{"formula": "monoclinic ZnHg₂Cd₃Se₆", "sg": "Pm", "case": "Sb_Se center (site 5 of 6), 1 in 12", "xc": "PBEsol", "remark": "doubtful: the moment doesn't fit the electron count, so bands are partly filled on this k-mesh", "theoretical energy gap between occupied and unoccupied states [eV]": 0.000}
{"formula": "(010)-oriented monoclinic AuSr₂N surface", "sg": "P2₁/m", "case": "7.8 Å film", "xc": "HSE06", "IP [eV]": 2.7}
{"formula": "monoclinic Cd₅SSe₂Te₂", "sg": "Cm", "xc": "PBEsol", "polycrystalline transverse sound velocity [km s⁻¹]": 1.635, "Debye temperature ΘD from the average sound velocity [K]": 177.1}
{"formula": "tetragonal CuAgScY", "sg": "P4mm", "case": "neutral V_Sc center, 32-atom cell", "xc": "LDA", "density of states N(E) averaged over approximately EF ± 0.4 eV [states/eV per atom]": 0.838}
{"formula": "(100)-oriented tetragonal Ir₅Ru₄V₄ surface", "sg": "I4/m", "case": "9.7 Å film", "xc": "HSE12s", "work function φ [eV]": 4.6}
{"formula": "thortveitite-type In₂Ge₂O₇", "sg": "C2/m", "case": "Zr_In center, 1 in 6", "xc": "LDA", "remark": "doubtful: it includes the strain energy of another functional's geometry", "substitution energy E_sub [eV]": -4.8}
{"formula": "monoclinic Ga₅Cu₆Sc₃", "sg": "C2/m", "case": "neutral Ga_Sc center (17-fold site), 28-atom cell", "xc": "HSE06", "density of states N(E) averaged over approximately EF ± 0.4 eV [states/eV per atom]": 0.347}
{"formula": "rhombohedral Cu₂AgCo", "sg": "R3m", "xc": "HSE06", "remark": "doubtful: it includes the strain energy of another functional's geometry", "ΔEf [eV atom⁻¹]": 0.1}
{"formula": "Hf2Ti2BiSb", "sg": "I4mm", "case": "Ga substituting for Sb, 1 in 5", "xc": "r2SCAN-L", "density of states N(E) averaged over approximately EF ± 0.4 eV [states/eV per atom]": 0.706}
{"formula": "(101̄1)-oriented rhombohedral PtRh surface", "sg": "R3̄m", "case": "9.4 Å film", "xc": "rMS-RPBEl", "theoretical energy gap [eV]": 0.0}
{"formula": "Sr2MnO3Cl", "sg": "P4/nmm", "case": "(100) surface, 7.7 Å film", "xc": "PBEsol+DMFT", "largest local d moment surviving at long times in the paramagnet [Bohr magnetons]": 3.899, "maximum short-time (τ = 0) d-shell moment [Bohr magnetons]": 3.986}
{"formula": "CaH2F4", "sg": "Fddd", "case": "neutral F vacancy, 28-atom cell", "xc": "HSE06", "average outward breathing displacement of the defect's nearest neighbours [Å]": -0.605, "largest atomic shift in the host crystal [Å]": 0.617}